## monoclinic hafnium oxide [P21/c], Pd_Hf, total magnetic moment 1 μB for q = +1 and 0 μB for q = 0
HISS results
remark: such values missed their lab check
photon energy of vertical emission on electron capture at charge +1, if radiative: 4.39 eV